Formula & Space group & Functional & Result \\
\hline
Ta2Ga & P42/mnm & r2SCAN meta-GGA & Wulff-shape surface energy Σγ_hkl A$_{hkl}$/ΣA_hkl 2.46 J m⁻²; equilibrium crystal shape (ECS) flatness 1; degree of elongation of the equilibrium particle shape 1.03; sphericity of the equilibrium crystal shape 0.97; formation energy at a particle size of 5 nm 0.041 eV/atom \\
Mg3ZnSe4 & Pmn21 & r2SCAN+rVV10 & Wulff-shape surface energy Σγ_hkl A$_{hkl}$/ΣA_hkl 0.63 J m⁻²; equilibrium crystal shape (ECS) flatness 1.07; formation energy at a particle size of 5 nm -1.158 eV/atom \\
ScZr4N4 & C2/m & r2SCAN meta-GGA & Wulff-shape surface energy Σγ_hkl A$_{hkl}$/ΣA_hkl 1.60 J m⁻²; percentage area of the main crystallographic form in the equilibrium habit 63 %; equilibrium crystal shape (ECS) flatness 1.012; degree of elongation of the equilibrium particle shape 1; sphericity of the equilibrium crystal shape 0.83; formation energy at a particle size of 5 nm -1.615 eV/atom \\
ZrTa$_{2}$C$_{2}$ & R$\bar{3}$m & r2SCAN meta-GGA & Wulff-shape surface energy Σγ_hkl A$_{hkl}$/ΣA_hkl 2.298 J m⁻²; percentage area of the main crystallographic form in the equilibrium habit 90 %; equilibrium crystal shape (ECS) flatness 1; degree of elongation of the equilibrium particle shape 1.07; sphericity of the equilibrium crystal shape 0.83; formation energy at a particle size of 5 nm -0.551 eV/atom \\